DFT results

With DFT-r2SCAN, we obtain for scandium at the silicon position in hexagonal NbSi$_2$ (niobium disilicide) in P6$_2$22 (rich limits from the elemental reference phases or the onset of spontaneous vacancy formation, neglecting secondary compound phases) (remark: not checked against measurements) a heat of solution of bulk scandium at the Nb-rich limit of 0.45 eV and a heat of solution of bulk scandium at the Si-rich limit of 1.25 eV.

With RPBE on r²SCAN geometries, we obtain for beryllium at the tantalum position in hexagonal TaN (tantalum nitride) in P$\bar{6}$m2 (remark: not checked against measurements) a dissolution energy of Be with elemental bulk Be and Ta as reference states of 3.13 eV.

With HSE06 on r²SCAN geometries, we obtain for an additional zirconium atom in the amorphous Si$_3$N$_4$ matrix (charge q = +2, E$_F$ − E$_{VBM}$ = E$_g$/2, mean of the per-cell minimum-energy sites) (remark: not checked against measurements; a learned potential made the glass; the guest binds to a flaw of the glass in some cells) a solution energy referenced to the isolated Zr atom of -5.72 eV.

Calculations on a chromium interstitial in trigonal Nb$_2$N (diniobium nitride) in P$\bar{3}$1m with optB86b-vdW on r²SCAN geometries (remark: not checked against measurements; it pushes an atom of N off its site) yield a Cr defect formation energy (reference: elemental bulk Cr) of 5.14 eV.

With r²SCAN on r²SCAN+rVV10 geometries, we obtain for one Xe atom in GeSe$_2$ in the amorphous state (energetically preferred site in one glass model, centered 3.31 Å from the nearest atom of the unperturbed network, closest approach Xe–Se at 3.61 Å) (remark: not checked against measurements; a learned potential made the glass) an E(host + dissolved gas) − E(host) − E(free gas) of 0.28 eV.

With PBEsol on r²SCAN geometries, we obtain for a magnesium interstitial in hexagonal Pd$_2$Si (palladium silicide) in P$\bar{6}$2m (remark: not checked against measurements) a Mg defect formation energy (reference: elemental bulk Mg) of -0.04 eV.

With PBEsol on r²SCAN geometries, we obtain for calcium on a lattice site in cubic Au (gold) in Fm$\bar{3}$m (remark: not checked against measurements) a Ca defect formation energy (reference: elemental bulk Ca) of -1.99 eV.

With optB86b-vdW on r²SCAN geometries, we obtain for a vanadium interstitial in hexagonal WC (tungsten carbide) in P$\bar{6}$m2 (remark: not checked against measurements) a V defect formation energy (reference: elemental bulk V) of 8.21 eV.

With PBEsol on r²SCAN geometries, we obtain for an additional tungsten atom in the amorphous Si$_2$N$_2$O matrix (charge q = +3, E$_F$ − E$_{VBM}$ = E$_g$/2, mean of the per-cell minimum-energy sites) (remark: not checked against measurements; a learned potential made the glass; the guest binds to a flaw of the glass in some cells; this method may prefer other sites) a solution energy with respect to elemental bulk W of 6.86 eV and a solution energy referenced to the isolated W atom of -2.28 eV.

With DFT-r2SCAN, we obtain for an extra W atom in amorphous Al3O3N (charge 0, mean over cells' lowest sites) (remark: not checked against measurements; a learned potential made the glass) a solution energy with respect to elemental bulk W of 5.65 eV and a solution energy referenced to the isolated W atom of -2.28 eV.

With RPBE on r²SCAN geometries, we obtain for indium at the niobium position in tetragonal Nb$_4$N$_3$ in I4/mmm (lowest-energy inequivalent site, rich limits bounded by the elemental phases or spontaneous vacancy formation, competing compounds not considered) (remark: not checked against measurements) a heat of solution of bulk indium at the Nb-rich limit of 3.52 eV and a heat of solution of bulk indium at the N-rich limit of 2.14 eV.

Calculations on the bound vacancy–boron pair in tetragonal Ta (tantalum) in P4$_2$/mnm (lowest of the inequivalent Ta sites, B coordinated by 10 Ta, vacancy formation included, B referenced to α-rhombohedral B) with PBEsol on rescaled r²SCAN geometries (remark: not checked against measurements) yield a dissolution energy neglecting zero-point vibrations of 0.86 eV.

Calculations on interstitial Pt in Ni3Si in Pm-3m with DFT-r2SCAN (remark: not checked against measurements; it pushes an atom of Ni off its site) yield a Pt defect formation energy (reference: elemental bulk Pt) of 3.68 eV.

With DFT-r2SCAN, we obtain for interstitial S in IrO2 in P42/mnm (most stable site, S takes a site of O and pushes that atom out, S next to 1 O, host O displaced off the lattice sites, S taken from H2S with release of H2) (remark: not checked against measurements) a dissolution energy neglecting zero-point vibrations of 4.55 eV and a heat of solution with zero-point correction of 4.51 eV.

With r²SCAN on r²SCAN+rVV10 geometries, we obtain for one NH3 molecule in GeS$_2$ in the amorphous state (energetically preferred site in one glass model, centered 2.07 Å from the nearest atom of the unperturbed network, closest approach N–Ge at 1.98 Å) (remark: not checked against measurements; a learned potential made the glass; bonds of the glass change) an E(host + dissolved gas) − E(host) − E(free gas) of -1.04 eV.

Calculations on Br trapped at a vacancy of N in HfN in Fm-3m (Br next to 6 Hf and 12 N, including the vacancy's formation, Br taken from HBr with release of H2, removed N referred to the pure element) with PBEsol on rescaled r²SCAN geometries (remark: not checked against measurements) yield a dissolution energy neglecting zero-point vibrations of 7.80 eV and a dissolution energy with r2SCAN zero-point correction of 7.82 eV.